MACE-MPA-0 (machine-learned potential) run on MgY2SiO6 [R-3] finished: volume = 11 Å³ per atom
r²SCAN run on In₅GaAl₂N₂P₆ [No. 8], +1% uniaxial deformation along [001] finished: volume = 21 Å³ per atom
RPA@r2SCAN run on Y₂O [No. 164] finished: enthalpy of formation = -2.0 eV atom⁻¹
DSH run on BaSrSbI [No. 160] finished: calculated E_g = 2.1 eV